Computed values

DFT (r2SCAN) run on AlSb (F-43m), substitutional Cd on the Al site at the Sb-core 90° Shockley partial, Burgers vector 1/6⟨112⟩, line along ⟨110⟩, glide plane (111), core structure: glide set, with the double-period reconstruction, one defect per 17.5 Å of line finished: Cd nearest-neighbour distance at the dislocation core (q = -1) = 2.79 Å, q_Löwdin(Cd) at the dislocation core, defect charge q = -1 = 1.18 e, distance r from the core center, most stable site, charge state -1 = 0.8 Å, excess Voronoi volume of its most stable site in the clean dislocation core, for charge state -1 = 1.9 %